DFT results

B₂Mo₂Ta (P4/mbm, no. 127), +2.4% biaxial strain parallel to (001), zero out-of-plane strain / r²SCAN / ⟨dNN⟩: 2.249 Å / minimum distance from Mo to its nearest neighbors: 2.410 Å / longest Mo bond length in the first coordination shell: 2.480 Å
O₅Ti₄ (I4/m, no. 87), +2% biaxial strain parallel to (100), zero out-of-plane strain / r²SCAN / ⟨dNN⟩: 2.054 Å / minimum distance from O to its nearest neighbors: 2.018 Å / longest O bond length in the first coordination shell: 2.149 Å